Computed values

Within PBEsol+U, NaMnAsO4 in I-4 (spins parallel) is found to have a total magnetic moment per atom of 0.71 μB/atom.